Calculated properties

Q: What does r²SCAN on r²SCAN+rVV10 geometries give for a surface Ti atom (bonded to 5 N, and to N of the adsorbate; 0.3 Å above the adsorbate-free surface's top heavy atom) beside the adsorbed product of the step SiH3* → SiH2* + H* (earlier: SiH3(NiPr2) dissociates at its bond to NiPr2) on bare TiN(100) (coverage 0.86 per nm²) (remark: the product may have lower forms)?
A: The Ti Bader charge (ground state) is 1.97 e and the net Bader charge of the core-ionized titanium atom, core-hole charge included is 1.60 e.

Q: What does r²SCAN give for a Ti atom (bonded to 1 C at 2.12 Å, 4 Al at 2.80 to 3.05 Å and 4 Ti at 2.90 to 2.93 Å; 2.1 Å from the defect's centre; 4.1 Å into the electrode from the electrode's outer plane) at a C vacancy (2.0 Å into the electrode from the electrode's outer plane) in a stack of amorphous HfO2 between Ti3AlC(001) electrodes (remark: one small model of the interface; the stack's own moments are left out)?
A: The Ti Bader charge (ground state) is 0.76 e.

Task: estimate the r²SCAN on r²SCAN+rVV10 geometries result for a surface Ti atom (bonded to 5 O, and to Cl of the adsorbate; 0.8 Å below the adsorbate-free surface's top heavy atom; one of 3 alike) beside intact adsorbed ZrCl4 on bare anatase-phase TiO2 (101) substrate (coverage 0.86 × 10¹⁴ cm⁻²) (remark: less sure, as electrons probably drifted into a level that the hole pulls down).
Answer: net Bader charge of the core-ionized titanium atom, core-hole charge included 2.05 e

Task: estimate the r²SCAN result for vacancy-assisted Ti migration in tetragonal Ir1 O2 in P42/mnm (on the Ir sublattice, in a pair with one Ir vacancy).
Answer: QTAIM charge of Ti in the ground-state configuration 2.29 e, Ti magnetic moment in the lowest-energy configuration 0 μB, ground-state relaxation volume -2.6 Å3 and shortest Ti–O interatomic distance in the most stable configuration 1.79 Å